Simulation summary

r2SCAN+rVV10 predicts that orthorhombic SrCaZnSbP (Cmc2₁, #36) has a zinc 3d occupation number per atom of 10, a centre of gravity of the occupied Zn 3d states with respect to the top of the valence band of -7.61 eV, an antimony 5s occupation number per atom of 1.8, a centre of gravity of the occupied Sb 5s states with respect to the top of the valence band of -9.30 eV, an antimony 5p occupation number per atom of 4.8 and a centre of gravity of the occupied Sb 5p states with respect to the top of the valence band of -2.23 eV. r2SCAN gives rhombohedral Rb₂IrNb₃O₁₂ (R3̄m, #166) an oxygen 2p occupation number per atom of 4.8 and an occupied O 2p band centre relative to EF of -2.75 eV. r2SCAN predicts that orthorhombic Ca₂ZnAs₂ (Ibam, #72) has a zinc 3d occupation number per atom of 10, a centre of gravity of the occupied Zn 3d states with respect to the top of the valence band of -7.50 eV, an arsenic 4s occupation number per atom of 1.8, a centre of gravity of the occupied As 4s states with respect to the top of the valence band of -10.46 eV, an arsenic 4p occupation number per atom of 4.9 and a centre of gravity of the occupied As 4p states with respect to the top of the valence band of -2.11 eV. r2SCAN predicts that Li2GeWO6 (R3) has a germanium 4s occupation number per atom of 0.6, a centre of gravity of the occupied Ge 4s states with respect to the top of the valence band of -6.70 eV, a germanium 4p occupation number per atom of 0.9, a centre of gravity of the occupied Ge 4p states with respect to the top of the valence band of -4.10 eV, a tungsten 5d occupation number per atom of 3.0 and a centre of gravity of the occupied W 5d states with respect to the top of the valence band of -3.92 eV.